First-principles data

DFT-HSE06 predicts that WYN3 (C2/c) has a calculated least direct gap of 3.54 eV and a calculated band gap with spin-orbit coupling of 3.36 eV.
DFT-HSE06 predicts that SbTeCl (P3m1) has a calculated least direct gap of 1.66 eV and a calculated band gap with spin-orbit coupling of 1.34 eV.
DFT-HSE06 gives MoLaO4 (P2_1/c) a calculated least direct gap of 2.14 eV and a calculated band gap with spin-orbit coupling of 2.12 eV.
DFT-HSE06 gives GaCsBr4 (Pnma) a calculated least direct gap of 4.75 eV.